DFT results

Compound, Symmetry, System, Theory, ΔE_f [eV atom⁻¹], experiment
SrGa₂As₂O₇, Pnma, -, DFT (r2SCAN), -2.00, -
tetragonal dimolybdenum boride, -, -, DFT (r2SCAN), -0.33, formation enthalpy = -106.8 kJ/mol (tetragonal)
Cu2HgSiTe2Se2, C2, -, hybrid DFT (HSE06), -0.32, -
CdAl₄Sb₄S, R3m, -, r2SCAN+rVV10, -0.36, -
LiGeF₃, R3m, -, r2SCAN+rVV10, -2.62, -
Zr-Zn-In compound Zr₂Zn₂In, Cmmm, -, DFT (r2SCAN), -0.41, -
V-Al compound V₂Al, Fmmm, -, DFT (r2SCAN), -0.18, -
beta-arsenic telluride, R3̄m, -, r2SCAN+D4, 0.02, As2Te3 (C2/m): formation enthalpy = -9 kcal/mol (298 K)
Mg₃Al₄O₉ (magnesium aluminum oxide), Cmm2, -, hybrid DFT (HSE06), -2.88, -
ThCr2Si2C, P4/mmm, -, DFT (PBEsol), -0.56, -
Ho₂S₃ (holmium(III) sulfide), Pnma, -, HSE06+D3, -2.44, -
V3Sn, Cmcm, no spin, DFT (r2SCAN), -0.07, "V3Sn (cubic, Pm-3n): formation enthalpy = -66.9 kJ/mol, or -0.173 eV/atom (298 K)"
Hf9W4Co, P63/mmc, -, DFT (r2SCAN), -0.11, -
Ga4GeAs2Se, I-42m, -, r2SCAN+rVV10, -0.39, -
Sr-Ga-Sn compound Sr₂Ga₃Sn, P3m1, -, DFT (r2SCAN), -0.61, -
Pt-Ag compound PtAg₇, Fm3̄m, -, DFT (r2SCAN), -0.03, -